Simulation summary

[one-shot HSE06 on r2SCAN+rVV10 orbitals and geometries] free-standing Al2O3(001) (θ parent phase, C2/m, thickness of 4 cation layers), indexed with a = 11.8 Å, b = 2.9 Å, c = 5.6 Å, no adsorbates (remark: not checked against measurements): energy of the crystal that it was cut from relative to the bulk α (corundum, R-3c) phase = 45.1 meV per cation